Calculated properties

Calculations on Sr$_{2}$NaSbS$_{4}$ (#8) with r2SCAN+rVV10 yield a D$_{calc}$ of 3.54 g/cc, an energy relative to the most stable decomposition products of 11 meV/atom and a cohesive energy per atom of 4.16 eV atom⁻¹.